Simulation summary

## CaY₂Te₄ (P2/m)
hybrid DFT (HSE06) results
computed Eg: 1.22 eV

## Fe6Ge5 (C2/m)
DFT (r2SCAN) results
largest site-resolved magnetic moment: 2.51 Bohr magnetons
μ0M: 1.02 T
absolute spin polarisation at the Fermi level: 28 %
ferromagnetic stabilization energy relative to the lowest competing magnetic order: 21 meV per magnetic atom

## CaLa2SnN (P4/mmm), (110) surface
DFT (r2SCAN) results
specific surface energy: 0.88 J m⁻²

## La₃Ge (P4₂/n)
DFT (PBEsol) results
formation energy: -0.49 eV per atom

## Al2GeSe (I-42d)
DFT (r2SCAN) results
bulk modulus: 63 GPa

## CuAl₈ (I4/mmm)
DFT (r2SCAN) results
formation energy: -0.02 eV per atom

## Pd4AgTe (P21/m)
r²SCAN+rVV10 results
density: 10.94 g/cm^3
E_compound − E_competing phases: 12 meV atom⁻¹
cohesive energy Ec: 4.12 eV per atom
density of states at the Fermi level: 0.46 per eV per atom

## defect chalcopyrite CdGa2S4 (I-4)
r²SCAN+rVV10 results
magnetic moment: 0.00 μB per atom

## Sr₃Ga₂O₆ (213̄1) surface (R3̄)
DFT (r2SCAN) results
remark: may be polar
specific surface energy: 1.03 J m⁻²

## β-zinc molybdate
DD-r²SCANH with spin-orbit coupling results
computed Eg: 3.99 eV
experiment: band gap = 3.22 eV (wolframite)

## ordered Zr₀.₅Ti₀.₅Co (Fm3̄m)
DFT (r2SCAN) results
bulk modulus: 142 GPa

## YRh₄In₃ (R3̄m)
DFT (r2SCAN) results
atomic volume: 17.2 A^3/atom

## Cu₅FeO₈ (P1̄)
r²SCAN+U results
remark: the magnetic order is undecided
magnetic moment: 0.21 μB per atom

## Mg3Al2Se6 (R-3m)
diffusion Monte Carlo on cohesion (with LDA's fixed nodes) results
E_coh (DMC): 3.80 eV per atom

## ilmenite magnesium metastannate
AFQMC on cohesion (with the RPA's size correction) results
atomisation energy per atom calculated with AFQMC: 5.012 eV per atom
fraction of the cohesive energy due to electron correlation: 40 %

## inverse Heusler Fe₂CoSi (F4̄3m)
r²SCAN+DMFT at 600 K with a fixed double counting, paramagnetic results
DMFT-calculated electronic gap of the paramagnet: 0.0 eV
maximum instantaneous local moment along a single axis (DMFT): 2.61 Bohr magnetons
maximum single-axis long-lived local moment of the paramagnetic phase from DMFT: 2.33 Bohr magnetons